orthorhombic Ta$_2$O$_3$Br$_3$ [Pmmm, No. 47], gap: G0W0, wavelength: 589, thickness: 500 by G0W0@r²SCAN -> theoretical target G0W0 bandgap for the scissors-shifted spectrum 2.33 eV, theoretical G0W0 band gap 2.33 eV
orthorhombic DyWN$_3$ [Pna2$_1$, No. 33] by G0W0@r²SCAN (remark: 4f levels left out) -> theoretical target G0W0 bandgap for the scissors-shifted spectrum 1.95 eV, theoretical G0W0 band gap 1.95 eV
tetragonal ZrOS, gap: G0W0, wavelength: 193, thickness: 500 by G0W0@r²SCAN -> theoretical target G0W0 bandgap for the scissors-shifted spectrum 1.80 eV
LiLuMg18Se16S4 [P3m1], gap: G0W0, wavelength: 589, thickness: 500 by G0W0@r²SCAN -> theoretical target G0W0 bandgap for the scissors-shifted spectrum 1.60 eV, theoretical G0W0 band gap 1.60 eV
ZrMo6S8 [P1], gap: G0W0, wavelength: 589, thickness: 100 by G0W0@r²SCAN -> theoretical target G0W0 bandgap for the scissors-shifted spectrum 0.90 eV